La5AgS8 [I-4, #82], p-type carriers by r²SCAN with spin–orbit coupling => S at carrier concentration 1e+18 cm⁻³ and T = 900 K 711 uV/K, S at carrier concentration 1e+19 cm⁻³ and T = 900 K 512 uV/K, S at carrier concentration 1e+20 cm⁻³ and T = 900 K 314 uV/K, S at carrier concentration 1e+21 cm⁻³ and T = 900 K 113 uV/K